Computed values

AFQMC gives 3C-silicon carbide a compression modulus of 230 GPa. Measurements on it find a bulk modulus of 224 GPa (β (cubic)).

PET-MAD-S 1.6 (machine-learned potential) predicts that IrPtRh6 (P4/mmm) ((1+1) SL) has a compression modulus of 256 GPa.

MACE-MPA-0 (machine-learned potential) predicts that ordered HfTe0.5Se0.5 (Pmc21) (remark: doubtful: it relaxed to a cell whose proportions differ from the given one's by over 8%) has a compression modulus of 92 GPa.

PET-OMAD-S (machine-learned potential) predicts that CHfTi (R3m) ((1+1) SL) has a compression modulus of 132 GPa.

GGA-PBEsol predicts that V2Ru3Ir3 (R-3m) (1 + 1 superlattice) has a compression modulus of 333 GPa.

EAM (force field) gives TaPdPtNi (P4/nmm) (1 + 1 superlattice) (remark: doubtful: it relaxed to a cell whose proportions differ from the given one's by over 8%) a compression modulus of 207 GPa.

rigid-ion Morse (force field) predicts that ordered Mg0.5Zn0.5O (P3m1) ((3+3) SL) has a compression modulus of 134 GPa.

GGA-PBEsol predicts that CaCs2MgSb2 (P-4m2) has a compression modulus of 19 GPa.

PET-MAD-S 1.6 (machine-learned potential) gives NaPoSeS (P2/c) (2 + 2 superlattice) a compression modulus of 44 GPa.

MACE-MPA-0 (machine-learned potential) predicts that BCRu (P21/m) ((2+2) SL) has a compression modulus of 218 GPa.

MACE-MPA-0 (machine-learned potential) predicts that MgPb2S2Se2Sn (Cm) ((1+1) SL) has a compression modulus of 46 GPa.

HSE06 predicts that ZrTiSi (P4/nmm) (1 + 1 superlattice) has a compression modulus of 122 GPa.

MACE-MPA-0+D3(BJ) (machine-learned potential) gives CsGdSeS (P2/m) (1 + 1 superlattice) a compression modulus of 38 GPa.

PET-MAD-S 1.6 (machine-learned potential) predicts that Ru2SiGe (R-3m) (2 + 2 superlattice) has a compression modulus of 215 GPa.

vdW-DF gives BiHfSb (P4/nmm) ((1+1) SL) a compression modulus of 70 GPa.

PET-MAD-S 1.6 (machine-learned potential) gives zinc cyanamide (R-3m) a compression modulus of 119 GPa.

GGA-PBEsol gives ordered Pd2Te0.5S0.5 (P-6m2) ((1+1) SL) a compression modulus of 140 GPa.

PET-MAD-S 1.6 (machine-learned potential) gives Hf2TaNbSi2 (Pma2) (1 + 1 superlattice) a compression modulus of 153 GPa.

r²SCAN predicts that dizirconium silicide (P4/nmm) has a compression modulus of 122 GPa.

MACE-MPA-0+D3(BJ) (machine-learned potential) predicts that AuLa2LiO2STe (Pm) ((2+2) SL) has a compression modulus of 70 GPa.

MACE-MPA-0 (machine-learned potential) predicts that CoHf2Ni (P21/m) has a compression modulus of 141 GPa.

GGA-PBEsol gives EuHLiTe (P4/nmm) a compression modulus of 39 GPa.

PET-OMat-S (machine-learned potential) gives Mg4RhAu2Ag (R-3m) a compression modulus of 84 GPa.

HSE06 gives ordered Al0.5Ga0.5N (P3m1) ((1+1) SL) a compression modulus of 160 GPa.

GGA-PBEsol predicts that Al2MgS2Se2 (P-4) ((2+2) SL) has a compression modulus of 38 GPa.

GGA-PBEsol predicts that AuCaCoGe2 (I-4m2) has a compression modulus of 95 GPa.

SevenNet-l3i5 (machine-learned potential) predicts that Cu3FeS4 (P-43m) has a compression modulus of 34 GPa.

r²SCAN gives CuPSr (P-6m2) a compression modulus of 72 GPa.

PET-OMat-S (machine-learned potential) predicts that GdNiSn (P63/mmc) has a compression modulus of 77 GPa.

PET-OMAD-S (machine-learned potential) predicts that GePtSi (P4/mmm) ((2+2) SL) has a compression modulus of 128 GPa.

PET-OMat-S (machine-learned potential) gives Co2CuSn (Amm2) a compression modulus of 141 GPa.

PET-OMAD-S (machine-learned potential) gives AgLiMgY (F-43m) ((1+1) SL) a compression modulus of 43 GPa.